First-principles data

DFT-PBEsol run on VMoW2O8 (No. 65) (remark: doubtful) finished: computed VBM–CBM gap = 0.00 eV
DFT-HSE06 run on Ir4Sb3AsS4 (No. 146) finished: computed VBM–CBM gap = 2.01 eV
HISS run on Zn5Rh6B (No. 71) finished: computed VBM–CBM gap = 0.00 eV
DFT-HSE06 run on ordered In0.6Ga0.4As0.6Sb0.4 (No. 22) finished: computed VBM–CBM gap = 0.23 eV